Q: What does DD-PBE0 on HSE06 geometries give for fluorine at the oxygen position (F_O) in theta-alumina (charge 0, spin 1/2, on the O site with 3 Al at a mean 1.79 Å, about Cs symmetry, nucleus: Al with 3 O at 1.75 to 1.81 Å and 1 F at 1.97 Å, with the most spin, mean of 2 alike) (remark: this charge is never the stable one; the isotropic part lacks core polarization)?
A: The isotropic hyperfine parameter a for ²⁷Al is 525 MHz and the b(²⁷Al) = (A∥ − A_iso)/2 is 27.8 MHz.